Simulation summary

the gas-phase ion-pair formation e⁻ + Ni(CO)(N2) → Ni(N2)⁻ (as loosely held pieces) + CO⁺ + e⁻ was studied in r2SCAN-D4//ωB97X-D3(BJ) (remark: not checked against measurements; the double hybrid and the other functionals disagree), where its thermochemical threshold energy at 0 K equals 16.22 eV.

Within r2SCAN-D4//ωB97X-D3(BJ), SiF(OH)⁻ formation by electron attachment to gas-phase SiOF(OH) with loss of a neutral oxygen atom (remark: not checked against measurements) is found to have a thermochemical threshold energy at 0 K of 5.52 eV.

Within CCSD(T)//ωB97X-D3(BJ), the PbI + I⁺ + 2e⁻ channel in the electron ionization of gas-phase PbI2 (remark: not checked against measurements) is found to have a thermochemical threshold energy at 0 K of 12.49 eV.

dissociative ionization of gas-phase TaO2 by electron impact to give TaO⁺ + O + 2e⁻ was studied in CCSD(T)//ωB97X-D3(BJ) (remark: not checked against measurements), where its thermochemical threshold energy at 0 K equals 14.65 eV.

the gas-phase dissociative electron attachment e⁻ + BMeI → BI⁻ + CH3 was studied in r2SCAN-D4//ωB97X-D3(BJ) (remark: not checked against measurements), where its thermochemical threshold energy at 0 K equals 2.38 eV.

Within PBE0-D3(BJ)//ωB97X-D3(BJ), the gas-phase dissociative ionization e⁻ + Zr(SiH3)(OMe)3 → Zr(OMe)3⁺ + SiH3 + 2 e⁻ (remark: not checked against measurements) is found to have a thermochemical threshold energy at 0 K of 8.48 eV.

Within ωB97M-V//ωB97X-D3(BJ), the gas-phase dissociative ionization e⁻ + Mo(CO)2(CNMe) → Mo(CO)2⁺ + CNMe + 2 e⁻ (CNMe: methyl isocyanide) (remark: not checked against measurements; unsure, as CCSD(T) disagrees) is found to have a thermochemical threshold energy at 0 K of 8.92 eV.

the gas-phase dissociative ionization e⁻ + ZrCl(OMe)2 → ZrCl(OMe)⁺ + OCH3 + 2 e⁻ was studied in ωB97M-V//ωB97X-D3(BJ) (remark: not checked against measurements), where its thermochemical threshold energy at 0 K equals 11.61 eV.

W(CF3)F4⁻ formation by electron attachment to gas-phase W(CF3)F5 with loss of a neutral fluorine atom was studied in B2GP-PLYP-D3(BJ)//ωB97X-D3(BJ) (remark: not checked against measurements), where its thermochemical threshold energy at 0 K equals 1.47 eV.

Within ωB97M-V//ωB97X-D3(BJ), the gas-phase ion-pair formation e⁻ + Si(OMe)3(OiPr) → Si(OMe)2(OiPr)⁺ + OCH3⁻ + e⁻ (remark: not checked against measurements) is found to have a thermochemical threshold energy at 0 K of 9.68 eV.

the Pt(CO)3⁻ + C2H4 channel of dissociative attachment to Pt(C2H4)(CO)3 in the gas phase was studied in PBE0-D3(BJ)//ωB97X-D3(BJ) (remark: not checked against measurements), where its thermochemical threshold energy at 0 K equals -1.02 eV.

Within ωB97M-V//ωB97X-D3(BJ), the gas-phase ion-pair formation e⁻ + Si(O)Me → SiMe⁺ + O⁻ + e⁻ (remark: not checked against measurements) is found to have a thermochemical threshold energy at 0 K of 11.40 eV.

the C2H3F + F⁺ + 2e⁻ channel in the electron ionization of gas-phase CH2FCHF (parent molecule: 1,2-difluoroethyl radical) was studied in ωB97M-V//ωB97X-D3(BJ) (remark: not checked against measurements), where its thermochemical threshold energy at 0 K equals 19.41 eV.

the gas-phase dissociative ionization e⁻ + MoO2(OiPr) → MoO(OiPr) + O⁺ + 2 e⁻ was studied in B2GP-PLYP-D3(BJ)//ωB97X-D3(BJ) (remark: not checked against measurements), where its thermochemical threshold energy at 0 K equals 20.24 eV.

dissociative electron capture by gaseous TiF3(NH3) to give TiF2(NH3) + F⁻ was studied in CCSD(T)//ωB97X-D3(BJ) (remark: not checked against measurements), where its thermochemical threshold energy at 0 K equals 2.94 eV.

Within r2SCAN-D4//ωB97X-D3(BJ), the gas-phase ion-pair formation e⁻ + GaCl2(NH2) → GaCl2⁺ + NH2⁻ + e⁻ (remark: not checked against measurements) is found to have a thermochemical threshold energy at 0 K of 11.20 eV.

the gas-phase dissociative ionization e⁻ + AsPhCl2 → AsCl2 + Ph⁺ + 2 e⁻ was studied in ωB97M-V//ωB97X-D3(BJ) (remark: not checked against measurements), where its thermochemical threshold energy at 0 K equals 11.18 eV.

Within PBE0-D3(BJ)//ωB97X-D3(BJ), dissociative electron capture by gaseous InF3(C2H4) to give InF2(C2H4) + F⁻ (remark: not checked against measurements) is found to have a thermochemical threshold energy at 0 K of 1.27 eV.

the Co(CO)⁻ + NO channel of dissociative attachment to Co(CO)(NO) in the gas phase was studied in r2SCAN-D4//ωB97X-D3(BJ) (remark: not checked against measurements), where its thermochemical threshold energy at 0 K equals 1.60 eV.

Within r2SCAN-D4//ωB97X-D3(BJ), the gas-phase dissociative electron attachment e⁻ + Al(vinyl)2 → Al(vinyl)⁻ + C2H3 (remark: not checked against measurements) is found to have a thermochemical threshold energy at 0 K of 1.93 eV.

Within B2GP-PLYP-D3(BJ)//ωB97X-D3(BJ), the gas-phase dissociative ionization e⁻ + Zr(OtBu)3 → Zr(OtBu)2 + OtBu⁺ (rearranged) + 2 e⁻ (remark: not checked against measurements) is found to have a thermochemical threshold energy at 0 K of 11.26 eV.

Within PBE0-D3(BJ)//ωB97X-D3(BJ), the gas-phase dissociative electron attachment e⁻ + MoCl3(OtBu) → MoCl2(OtBu) + Cl⁻ (remark: not checked against measurements) is found to have a thermochemical threshold energy at 0 K of -0.09 eV.

Within PBE0-D3(BJ)//ωB97X-D3(BJ), the gas-phase dissociative electron attachment e⁻ + SiF2(OiPr) → SiF2 + OiPr⁻ (remark: not checked against measurements) is found to have a thermochemical threshold energy at 0 K of 1.30 eV.

H⁻ formation from gaseous SnH2(OH)2 by electron-induced ion-pair dissociation, leaving SnH(OH)2⁺ was studied in CCSD(T)//ωB97X-D3(BJ) (remark: not checked against measurements), where its thermochemical threshold energy at 0 K equals 10.04 eV.